First-principles data

compound  theory  Ga Hirshfeld charge (first product) [e]  newly formed H–H bond length in the second product [Å]  bond order (Mayer) of the H-H bond created in the second product
the gas-phase abstraction Ga(C2H5)3 + H → Ga(CH3CH)(C2H5)2 + H2  ωB97X-D3(BJ)  0.46  0.76  1.00